MACE-MPA-0 (machine-learned potential) run on TiFePtZn (F-43m, no. 216) finished: compression modulus = 168 GPa
DFT (PBEsol) run on Au2CuBiO4 (P1, no. 1) (remark: doubtful: the gap is so narrow that the bands may be crossed or inverted) finished: theoretical band gap Eg = 0.10 eV
r2SCAN+D3(BJ) run on C3H5NO2 (P-1, no. 2) finished: mass per unit volume = 1.605 g/cm3, average nearest-neighbor distance = 1.126 Å, cell length a = 5.106 Å, lattice constant b = 5.525 Å, unit-cell parameter c = 7.014 Å, O-site bond distance averaged over the first neighbor shell = 1.344 Å
r2SCAN+D3(BJ) run on CH7N7O4 (Pc, no. 7) (remark: doubtful) finished: hole effective mass mh* harmonically averaged over directions = 4.680 m0
DFT (r2SCAN) run on La2TiAlSe6 (Fm-3m) (remark: doubtful) finished: DOS within ~0.2 eV of EF = 0.683 states/eV per atom
DFT (PBEsol) run on Co5Al3 (P3m1, no. 156), on the lattice of Cu5Al3 finished: average nearest-neighbor distance = 2.481 Å, mean distance between the cobalt site and the 12 closest atoms = 2.597 Å
DFT (r2SCAN) run on CoInCu4 (Pm, no. 6) finished: theoretical band gap Eg = 0.00 eV
DFT (PBEsol) run on Al4N3P (Cm), on the lattice of Ga4N3P finished: energy at which optical absorption first reaches 10 per micrometre = 3.465 eV, power reflection coefficient at 589 nm = 22.07 %, n(589 nm) = 2.763, extinction coefficient at 589 nm = 0.153, n(193 nm) = 2.517, extinction coefficient at 193 nm = 1.967
DFT (r2SCAN) run on Rh2RuAl4 (R3m, no. 160), +1% biaxial strain in the (0001) plane finished: strain component in the direction normal to (0001) = -0.455 %
DFT (r2SCAN) run on Pb2ZnOsO6 (I4/m, no. 87) finished: DOS within ~0.2 eV of EF = 0.290 states/eV per atom, spin polarization near the Fermi level = 99.67 %, maximum local spin moment = 1.499 μB
sX-LDA run on Ag2CoI4 (P-42m, no. 111), spins up-up-down finished: maximum local spin moment = 2.818 μB, energy referenced to the solution from a parallel initial spin alignment = -0.184 meV per Co atom
DFT (PBEsol) run on LaPt5As (P4/mmm, no. 123) finished: V/N = 17.5 Å³/atom